We ran PET-MAD-S 1.6 (machine-learned potential) on ZrVSi₂ (#166) (remark: doubtful: it relaxed to a cell whose proportions differ from the given one's by over 8%) and found that its K_0 is 133 GPa.
When ordered AlP₀.₅As₀.₅ (#156) is calculated with LDA, the K_0 is 82 GPa.
When TaNbMo2 (P2/m) is calculated with PET-MAD-S 1.6 (machine-learned potential), the K_0 is 154 GPa.
We ran LDA on PtSb₂ (#164) and found that its K_0 is 88 GPa.
We ran EAM (force field) on AgCo₃ (#47) and found that its K_0 is 151 GPa.
We ran PBE on Pd₂AuAg (#12) and found that its K_0 is 141 GPa.
When TiWCN (R3m) is calculated with PET-OMat-S (machine-learned potential), the K_0 is 292 GPa.
We ran SevenNet-l3i5 (machine-learned potential) on RbSnF₃ (#221) and found that its K_0 is 44 GPa.
When HfO₂ (#137) is calculated with PET-OMat-S (machine-learned potential), the K_0 is 177 GPa. In experiments on HfO2 (PbCl2 type, Pnma), the bulk modulus is 340 GPa.
When Ti₃CuAl₂ (#10) is calculated with EAM (force field), the K_0 is 100 GPa.
We ran PET-OMAD-S (machine-learned potential) on Hf₂CB (#166) and found that its K_0 is 199 GPa.
When ordered Sc₀.₆In₀.₄N (#139) is calculated with r2SCAN, the K_0 is 201 GPa.